At the r²SCAN+rVV10 level, an inhibitor layer of tris(dimethylamino)(methyl)silane (bound by SiMe(NMe2)3 → SiC5H15N2* + C2H6N*) on bare molybdenum(110) (1.54 nm² cell, 0.7 molecules per nm²) shows a fraction of surface area covered by the molecules' vdW spheres of 0.47, a maximum opening diameter of 6.3 angstrom and a mean z_top of the molecules above the surface of 4.7 angstrom.
At the r²SCAN+rVV10 level, a full inhibitor layer of tris(dimethylamino)(methyl)silane (bound by SiMe(NMe2)3 + H* → SiC5H15N2* + C2H7N) on methylated a-SiO₂ (SiOCH model) with 2.8 Si-CH₃ and 1.4 OH per nm² (1.45 nm² cell, 0.7 molecules per nm²) (remark: another form might fill its gaps; one patch of a glass that a learned potential made; the slab may have a lower form) shows a fraction of surface area covered by the molecules' vdW spheres of 0.31, a maximum opening diameter of 8.7 angstrom and a mean z_top of the molecules above the surface of 3.9 angstrom.
According to r²SCAN+rVV10, an inhibitor layer of butylphosphonic acid (bound by BuPO3H2 + H* → PC4H10O3* + H2) on Si(100)-2×1:H, with a single H on every dimer atom (1.18 nm² cell, 0.8 molecules per nm²) (remark: this layer may not form) has a fraction of surface area covered by the molecules' vdW spheres of 0.32, a maximum opening diameter of 7.7 angstrom and a mean z_top of the molecules above the surface of 5.6 angstrom.
At the r²SCAN+rVV10 level, an inhibitor layer of CF3COOH (bound by CF3COOH + OH* → C2O2F3* + H2O) on amorphous HfO₂ with 6.7×10¹⁴ OH/cm² (1.19 nm² cell, 0.8 molecules per nm²) (remark: one patch of a glass that a learned potential made) shows a fraction of surface area covered by the molecules' vdW spheres of 0.18, a maximum opening diameter of 10.3 angstrom and a mean z_top of the molecules above the surface of 3.2 angstrom.
According to r²SCAN+rVV10, an inhibitor layer of chlorotrimethylsilane (bound by SiMe3Cl → SiC3H8Cl* + ½ H2) on bare ruthenium(0001) (1.57 nm² cell, 0.6 molecules per nm²) has a fraction of surface area covered by the molecules' vdW spheres of 0.21, a maximum opening diameter of 9.1 angstrom and a mean z_top of the molecules above the surface of 5.3 angstrom.
At the r²SCAN+rVV10 level, an inhibitor layer of (dimethylamino)dimethyl(octyl)silane (bound by SiMe2(nOct)(NMe2) → SiC12H28N* + ½ H2) on bare copper(111) (1.48 nm² cell, 0.7 molecules per nm²) shows a fraction of surface area covered by the molecules' vdW spheres of 0.54, a maximum opening diameter of 6.1 angstrom and a mean z_top of the molecules above the surface of 5.4 angstrom.
At the r²SCAN+rVV10 level, an inhibitor layer of 2,2,6,6-tetramethyl-3,5-heptanedione (enol) (bound by Hthd + OH* → C11H19O2* + H2O) on amorphous Al₂O₃ with 7.2×10¹⁴ OH/cm² (1.11 nm² cell, 0.9 molecules per nm²) (remark: one patch of a glass that a learned potential made; the slab has a lower form) shows a fraction of surface area covered by the molecules' vdW spheres of 0.51, a maximum opening diameter of 5.0 angstrom and a mean z_top of the molecules above the surface of 4.3 angstrom.